CrB-type niobium monoboride, averaged over orientations, single crystal with fully diffuse surfaces
functional: RPBE + a Boltzmann size-effect model
remark: not checked against measurements; its bulk resistivity comes from a calculation that missed its lab check
square-wire resistivity at 295 K (5 nm wide): 39.8 μΩ cm
square-wire resistivity at 295 K (10 nm wide): 25.0 μΩ cm
square-wire resistivity at 295 K (20 nm wide): 17.5 μΩ cm
square-wire resistivity at 295 K (50 nm wide): 13.0 μΩ cm

OH-terminated amorphous HfO2 (6.7 OH nm⁻²), reaction O-H* + SiMe3(NHSiMe3) → O-SiMe3* + SiMe3(NH2) (SiMe3(NHSiMe3) = hexamethyldisilazane), 1.19 nm² cell, gas at 10 Pa
functional: transition-state theory on optB88-vdW//r²SCAN+rVV10
remark: r2SCAN+rVV10 missed its lab check on sticking probabilities; a lower path may exist; one patch of a glass that a learned potential made
log10 of the net rate per site in s⁻¹, ignoring competing reactions (150 °C): -1.3
log10 of the net rate per site in s⁻¹, ignoring competing reactions (250 °C): -1.7
log10 of the net rate per site in s⁻¹, ignoring competing reactions (350 °C): -2.0
log10 of the net rate per site in s⁻¹, ignoring competing reactions (450 °C): -2.2

the gas-phase protolysis IrCp(CO)2 + N2H4 → Ir(NH2NH)(CO)2 + CpH
functional: CCSD(T)//ωB97X-D3(BJ)
remark: the same calculation in ωB97M-V missed its lab check on transition metals' reaction enthalpies
reaction enthalpy at 298 K: 92.7 kJ/mol

the reaction SiBrCl3* → SiBrCl2* + Cl* on Si-terminated C49-TiSi2(021) (axes a < c < b)
functional: harmonic transition-state theory on RPBE//rev-vdW-DF2
remark: the reactant is unbound in this method, so this means little
log10 of the forward rate constant in s⁻¹ (200 °C): 2.1
log10 of the forward rate constant in s⁻¹ (300 °C): 3.9
log10 of the forward rate constant in s⁻¹ (400 °C): 5.2

gas-phase reaction Zr(NMe2)3(hfac) → Zr(NMe2)3 + hfac, hfac: hexafluoroacetylacetonato
functional: r²SCAN-D4//PBE0-D3(BJ)
remark: not checked against measurements
bond dissociation enthalpy at 298 K: 520.4 kJ/mol

wurtzite Al0.75Sc0.25N alloyed with Gd at 2.08% of the cation sites, stress-free, one quasi-random Al35Sc12GdN48 cell, uniform polarization reversal through the layered hexagonal structure
functional: r²SCAN+rVV10
remark: not checked against measurements
switching barrier: 128.0 meV per formula unit
energy of the reversed state relative to the start, with the dopants left in place: 9.6 meV per formula unit

an isolated pair of neutral Ru and Sb atoms, lowest electronic state found, head-on collision, by centre-of-mass energy
functional: scalar-relativistic LDA
remark: not checked against measurements
distance of closest approach (at 1 eV): 1.845 Å
distance of closest approach (at 3 eV): 1.787 Å
distance of closest approach (at 10 eV): 1.654 Å
distance of closest approach (at 30 eV): 1.465 Å
distance of closest approach (at 100 eV): 1.210 Å
distance of closest approach (at 300 eV): 0.956 Å

Mo(110)-(2×1) with 0.5 ML of O in threefold hollow sites, surface O atom (bonded to 3 Mo, and to Ga of the adsorbate; 0.1 Å above the adsorbate-free surface's top heavy atom) beside intact adsorbed GaMe3, coverage 0.89 per nm²
functional: PBEsol ΔSCF on r²SCAN+rVV10 geometries
remark: its lab check passed, but had no case like this; at best metastable, as a reacted form is lower
core-level O 1s binding energy (from the Fermi level, calibrated to one measured line): 530.84 eV

the gas-phase reaction SiH(CH3)3 → Si(CH3)2 + CH4
functional: RPBE//PBE0-D3(BJ)
remark: the same calculation in ωB97M-V missed its lab check on main-group barriers
activation enthalpy at 298 K (one step): 281.0 kJ/mol

HN(CH3)2 adsorbed on Si-terminated NbSi2(10-12)
functional: optB88-vdW//rev-vdW-DF2
remark: the same calculation in rev-vdW-DF2 missed its lab check on binding energies
harmonic free energy of adsorption at 10 Pa (200 °C): 0.10 eV
harmonic free energy of adsorption at 10 Pa (300 °C): 0.35 eV
harmonic free energy of adsorption at 10 Pa (400 °C): 0.60 eV

perovskite SrTiO3 with 4 Ca for Sr in 8 formula units, one quasi-random cell, (001) film at -2% biaxial strain, space group P42mc, pseudocubic axes a ≤ b
functional: DFT (LDA)
remark: the same calculation in PBEsol on the r2SCAN+rVV10 structure missed its lab check; for one orientation of the dopants
optical permittivity along a: 5.98
optical permittivity along b: 5.98
optical permittivity along c: 5.31

Cu(dmap)2 adsorbed on Al-terminated θ-CuAl2(001) precovered with 5.5 CH3 per nm², 1.83 nm² cell, dmap: 1-dimethylamino-2-propoxide
functional: rev-vdW-DF2
remark: this method missed its lab check on clean surfaces; the surface itself rearranges; the layer rearranges into a higher form than its reference, and a lower one may exist; it binds differently on the clean surface
change in adsorption energy from the clean surface (positive if weaker): 0.97 eV